DFT results

[HSE06] CaCuBi [P63mc], (10-10) surface, 15.9 Å film (remark: doubtful: it includes the strain energy of another functional's geometry): surface energy = 0.92 J/m²
[r2SCAN] Au3 Ni2 Pd1 Sn6(10-10) surface [P-3m1, No. 164], 7.1 Å film: surface energy = 0.89 J/m²
[r²SCAN+rVV10] Co2 Si2 W1(100) surface [I4/mmm, No. 139], 7.0 Å film: surface energy = 2.76 J/m²
[GAM] Ba1 Cu2 Si1(100) surface [Pmmn, No. 59], 8.3 Å film (remark: doubtful: it includes the strain energy of another functional's geometry): surface energy = 0.74 J/m²
[PBEsol] In2 Mg4 N1(110) surface [I41/amd, No. 141], 7.7 Å film: surface energy = 1.04 J/m²
[PET-OMat-S (machine-learned potential)] Mo2 V1(001) surface [I4/mmm, No. 139], 4.6 Å film: surface energy = 3.13 J/m²
[HSE06] Ag5 Pt3(110) surface [P4/mmm, No. 123], 9.9 Å film (remark: doubtful: it includes the strain energy of another functional's geometry): surface energy = 1.16 J/m²
[LDA] Zr2TiIr2In3 [Amm2], (010) surface, 12.9 Å film (remark: doubtful: it includes the strain energy of another functional's geometry): surface energy = 2.15 J/m²
[LDA] Bi4 Se1 Y5(110) surface [I4/m, No. 87], 6.9 Å film (remark: doubtful: it includes the strain energy of another functional's geometry): surface energy = 1.03 J/m²
[PBEsol] Al1 Cl6 Fr2 K1(110) surface [Fm-3m, No. 225], 15.0 Å film: surface energy = 0.20 J/m²
[LDA] N2 Sc1 Y1(10-10) surface [R-3m, No. 166], 6.7 Å film (remark: doubtful: it includes the strain energy of another functional's geometry): surface energy = 3.00 J/m²
[MS-PBEl] In6 La1(100) surface [P4/nbm, No. 125], 9.8 Å film (remark: doubtful: it includes the strain energy of another functional's geometry): surface energy = 0.71 J/m²
[SevenNet-0 (machine-learned potential)] Al1 Ga2 In1 O6(100) surface [C2/c, No. 15], 9.3 Å film: surface energy = 0.88 J/m²
[HSE06] ScHfRhCo [F-43m], (110) surface, 11.2 Å film (remark: doubtful: it includes the strain energy of another functional's geometry): surface energy = 1.93 J/m²
[r2SCAN] Al5 Ir4 Nb1(110) surface [P4/mmm, No. 123], 8.4 Å film: surface energy = 2.12 J/m²
[HSE12] Sn1 V2(101) surface [I4/mmm, No. 139], 12.1 Å film (remark: doubtful: it includes the strain energy of another functional's geometry): surface energy = 1.96 J/m²